Calculated properties

In2Sc5N7 in C2/m, No. 12, C2/m ordered phase, 38% dissimilar pairs | r²SCAN | E_form -1.52 eV atom⁻¹
Pd2Co3Fe in P3m1, No. 156 | PET-OMat-S (machine-learned potential) | E_form 0.06 eV atom⁻¹
MgYGaSnN4 in Pm | GGA-PBEsol | E_form -0.67 eV atom⁻¹
Sc3GaO6 in R32, R32 order with 38% unlike pairs | SevenNet-0 (machine-learned potential) | E_form -3.12 eV atom⁻¹
CuPbK2Br6 in Fm-3m, No. 225 | revPBE | E_form -1.15 eV atom⁻¹
PbAu2Sb2 in Cmcm, No. 63 | optB88-vdW | E_form 0.24 eV atom⁻¹
MoTa2NbS8 in P-6m2, No. 187 | PET-OMat-S (machine-learned potential) (remark: doubtful: it includes the strain energy of another functional's geometry) | E_form -0.97 eV atom⁻¹
SnI2, sheet | GGA-PBEsol | E_form -0.70 eV atom⁻¹
Sn2TlCuP4 in I-4, No. 82 | GGA-PBE (remark: doubtful: it includes the strain energy of another functional's geometry) | E_form -0.01 eV atom⁻¹
MnP-type PdGe in Pnma | RPBE | E_form -0.43 eV atom⁻¹
V3Mn3Pb2 in Pm | GGA-PBE (remark: doubtful: it includes the strain energy of another functional's geometry) | E_form 0.25 eV atom⁻¹
Al2InSb2As in Imm2, No. 44 | r²SCAN | E_form -0.34 eV atom⁻¹
Ge4Si5C5 in Cm, No. 8 | GGA-PBE | E_form 0.47 eV atom⁻¹
Sn2La3N3O4 in Immm, No. 71 | RPBE | E_form -1.55 eV atom⁻¹
RuCo3Si8 in Cmmm | MS2 (remark: doubtful: it includes the strain energy of another functional's geometry) | E_form -0.23 eV atom⁻¹
TaWGe2Si2 in P4mm, No. 99 | DFT-LDA (remark: doubtful: it includes the strain energy of another functional's geometry) | E_form -0.28 eV atom⁻¹